Simulation summary

| crystal | space group | case | theory | electron affinity [eV] | measured |
|---|---|---|---|---|---|
| InN | - | (10-10) slab, film 15.3 angstroms in thickness | PBEsol+D3(BJ) | 5.0 | InN (P63mc): electron affinity = 5.8 eV (approximate value) |
| ordered Hf0.5Ti0.5O2 | C2/m | (1 0 0) slab, film 18.1 angstroms in thickness | PBEsol | 3.7 | - |